According to ωB97M-V/SMD//B3LYP-D4, the transition state in the aqueous cleavage of the Ge-H bond of GeH2(SiH3)-H (a cluster model of SiGe) by HF2⁻ with NH4⁺ (3 further explicit waters, etchant at 1 mol/L, its parts already together, direct path with no adduct; at this point: Ge-F forms, Ge-H breaks and H transfer) has a Wiberg bond order (WBO) of the germanium–hydrogen bond to the leaving group of 0.35, an IAO partial charge of the central Ge of 0.53 e, an IAO charge on the leaving H of -0.25 e and a Wiberg bond order of the Ge–F bond being formed of 0.36.